DFT results

amorphous InGaZnO4 of low density (4.75 g/cm³), O atom (bonded to 1 In, 1 Ga and 1 Zn; 3.52 Å from the defect) at interstitial H (charge +1; as a hydroxyl; nearest metals Ga at 2.5 Å, Ga at 2.5 Å, Zn at 2.6 Å, In at 2.9 Å and In at 3.2 Å) by HSE06 on r2SCAN geometries (remark: such values missed their lab check; a learned potential made the glass; the structure isn't a minimum in HSE06) -> quadrupole coupling C_Q of ¹⁷O 5.56 MHz